Computed values

According to HSE06, Sb2S3 (R-3m) has an assured density-of-states mass of the electrons in HSE06 of 0.34 mₑ, a least vertical distance from the electrons' band to the next, near its edge, in HSE06, up to 5 eV of 0.92 eV and a mean electron mass within the layers in HSE06 of 0.18 mₑ.

According to HSE06, LiGaGeO4 (P4122) has an assured density-of-states mass of the electrons in HSE06 of 0.34 mₑ and a least vertical distance from the electrons' band to the next, near its edge, in HSE06, up to 5 eV of 2.18 eV.

According to HSE06, hexagonal neodymium hydroxide (remark: without spin-orbit coupling) has an assured density-of-states mass of the electrons in HSE06 of 0.58 mₑ and a least vertical distance from the electrons' band to the next, near its edge, in HSE06, up to 5 eV of 1.54 eV.